Computed values

## wurtzite ZnO (P63mc), Mg on Zn's site next to a vacancy of Zn, charge 0, spin 1, about C1 symmetry, nucleus: Zn with 4 O at 1.93 to 2.01 Å, 2.01 Å from the atom with the most spin
DD-PBE0 on HSE06 geometries results
quadrupole coupling eQVzz/h of ⁶⁷Zn: 16.3 MHz
net spin on the atom (in its Voronoi cell): 0.009 electrons